Simulation summary

When a free-standing (101) film of 6 cation layers cut from tetragonal (P42/nmc) Hf0.5Zr0.5O2 (indexed on a 3.6 × 3.6 × 5.2 Å cell, Hf and Zr in alternate planes, 1×2 cell, bare, doped with 2 Y for Hf and 1 O vacancy per 90 Å² cell, dopants in the outermost cation layer at the face with the lower vacuum level before doping) is calculated with r2SCAN on r2SCAN+rVV10 geometries (remark: the same calculation in r2SCAN+rVV10 missed its lab check; the doped film is only metastable), the segregation energy from the film's middle (negative if favorable) is -0.806 eV per Y.
When an unsupported 6-cation-layer slab model of the rutile (P42/mnm) TiO2 (110) surface (2×1 lateral cell (38 Å²), no adsorbates, 2 substitutional Y at Ti sites and 1 V_O, dopants in the subsurface cation layer) is calculated with r2SCAN on r2SCAN+rVV10 geometries (remark: the same calculation in r2SCAN+rVV10 missed its lab check), the segregation energy from the film's middle (negative if favorable) is -0.247 eV per Y.
We ran one-shot HSE06 on r2SCAN+rVV10 orbitals and geometries on a freestanding (101)-oriented tetragonal HfO2 (P42/nmc) thin film with a thickness of 6 cation layers (indexed on a 3.6 × 3.6 × 5.2 Å cell, with 2 H2O taken up on each face, doped with 2 Y for Hf and 1 O vacancy per 45 Å² cell, dopants in the second cation layer at the face with the lower vacuum level before doping) (remark: the same calculation in r2SCAN+rVV10 missed its lab check; the doped film is only metastable with the dopants in the middle) and found that its segregation energy from the film's middle (negative if favorable) is 0.010 eV per Y.